Simulation summary

| formula | space group | method | remark | result |
|---|---|---|---|---|
| Cd2SrGe2 | I4/mmm | r²SCAN | metallic, and in good metals electrons carry most of the heat | Pugh's ratio B/G 3.23; longitudinal sound velocity 3.47 km/s; v_t 1.63 km/s; mean sound velocity v_m 1.83 km/s; Debye temperature T_D 189 K; glass limit of κ_lat 0.45 W/(m K) |
| PtIr9Rh2 | P4/mmm | r²SCAN | - | unscreened Drude plasma frequency ħω_p 8.95 eV; minimum Drude plasma frequency over polarization directions 8.67 eV; LSPR quality factor −ε′/ε″ (λ = 633 nm) 0.73; solar absorptance of an opaque sample 19 %; daylight transmittance of a 10 nm film 9 %; spectral width of the indefinite-permittivity range 0.00 eV |